Computed values

CuNpRbS3 [Cmcm] by HSE -> magnetic moment 0.50 μB per atom
V3Au2 [I4/mmm], neutral Au vacancy, 25-atom cell, Au-rich by vdW-DF-C09 (remark: doubtful: it includes the strain energy of another functional's geometry) -> formation energy 2.13 eV